Computed values

ScIn2N3 (P-3m1), Mg substituting for Sc, 1 in 4 | r2SCAN+D3(BJ) | substitution energy: 3.6 eV
Y3ScO6 (R-3), Ga substituting for Sc (site 1 of 2), 1 in 4 | DFT-r2SCAN | substitution energy: 4.5 eV